[PBEsol] tetragonal Li₂CdSiTe₄ [I-4], +2.25% shear strain between [100] and [001]: mh* (harmonic average over directions) = 0.417 mₑ